DFT results

At the HSE06@PBE level, a freestanding sheet of SSeSn in P6_3mc (1 layer) (remark: doubtful) shows a VBM depth below vacuum of 6.83 eV.

According to vdW-DF-cx, the (001) surface of rutile HfO2 in P42/mnm (19.4 Å film) has a VBM depth below vacuum of 5.77 eV.

At the r²SCAN level, a sheet of Bi3SbTe6 in Cm (3 layers) (remark: doubtful) shows a VBM depth below vacuum of 4.98 eV.

According to GGA-PBEsol, an ordered Zr0.5Ti0.5O2(100) slab in C2/m (5.1 Å film) has a VBM depth below vacuum of 5.95 eV.

At the PBE+D3(BJ) level, an ordered Cd0.5Zn0.5S(11-20) slab in R3m (4.0 Å film) shows a VBM depth below vacuum of 6.09 eV.

According to DFT-LDA, the (010) surface of GeSiO4 in P21/c (6.5 Å film) has a VBM depth below vacuum of 8.67 eV.

According to r²SCAN, the (111) surface of Ca2OsH6 in Fm-3m (4.1 Å film) has a VBM depth below vacuum of 3.83 eV.

According to PW91, a Hf2N2O(101) slab in I4/mmm (7.4 Å film) has a VBM depth below vacuum of 5.05 eV.

At the HSE level, a freestanding sheet of MoSSe (remark: doubtful) shows a VBM depth below vacuum of 5.66 eV.

According to HSE, a freestanding sheet of PtSSe3Sn has a VBM depth below vacuum of 6.10 eV.

At the GGA-PBE level, the (100) surface of LiBeAs in P4/nmm (9.4 Å film) shows a VBM depth below vacuum of 4.21 eV.

At the GGA-PBEsol level, a C-type lutetium pyrosilicate(110) slab (10.6 Å film) shows a VBM depth below vacuum of 6.63 eV.